First-principles data

When polar orthorhombic (Pca21) HfO2 with Ba on 6.25% of the cation sites and compensating vacancies on 3.12% of the O sites ((111) film at 0% biaxial strain, one quasi-random Hf30Ba2O62 cell) is calculated with DFT (LDA) (remark: not checked against measurements), the mean static permittivity (at fixed strain) is 21.6, the static permittivity normal to the film (at fixed strain) is 22.3, the mean optical permittivity is 5.12, the static permittivity along the long axis a (at fixed strain) is 20.0, the static permittivity along b (at fixed strain) is 22.1 and the static permittivity along the polar axis c (at fixed strain) is 22.8.
We ran DFT (LDA) on Ca-substituted polar orthorhombic Hf$_{0.75}$Zr$_{0.25}$O$_2$ with Ca on 3.12% of cation sites and 1.56% of the O sites vacant to compensate it (zero pressure, one Hf$_{23}$Zr$_8$CaO$_{63}$ SQS) and found that its mean static permittivity (at fixed strain) is 21.9, its static permittivity along the long axis a (at fixed strain) is 19.5, its static permittivity along b (at fixed strain) is 23.5 and its static permittivity along the polar axis c (at fixed strain) is 22.7.
When polar orthorhombic ZrO$_2$ with Sn substituting for 6.25% of the cations ((111)-oriented film at -2% biaxial strain, single Zr$_{30}$Sn$_2$O$_{64}$ special quasirandom structure) is calculated with DFT (LDA) (remark: not checked against measurements), the mean static permittivity (at fixed strain) is 23.0, the static permittivity normal to the film (at fixed strain) is 24.0, the mean optical permittivity is 5.49, the static permittivity along the long axis a (at fixed strain) is 19.9, the static permittivity along b (at fixed strain) is 24.2 and the static permittivity along the polar axis c (at fixed strain) is 24.9.
When Sr/W co-doped tetragonal ZrO$_2$ (P42/nmc) with 6.25% Sr and 6.25% W on the cation sites (zero pressure, one Zr$_{28}$Sr$_2$W$_2$O$_{64}$ SQS) is calculated with DFT (LDA) (remark: the same calculation in r2SCAN+rVV10 missed its lab check), the mean static permittivity (at fixed strain) is 36.6, the lowest principal static permittivity (at fixed strain) is 30.5, the middle principal static permittivity (at fixed strain) is 33.1 and the highest principal static permittivity (at fixed strain) is 46.3.